DFT results

At the PET-OMat-S (machine-learned potential) level, Co4CdB4Pb (Cmmm, orthorhombic) (remark: without LO-TO splitting) shows a highest optical phonon frequency at Γ of 896 1/cm.
At the PBEsol level, CdLaLiAs2 (Pmmm, orthorhombic) (remark: without LO-TO splitting) shows a highest optical phonon frequency at Γ of 372 1/cm.